First-principles data

Formula  Symmetry  Theory  Work function [eV]
Sc₇Ti₂TaN₁₀(301)  P2/m  DFT-r2SCAN  2.3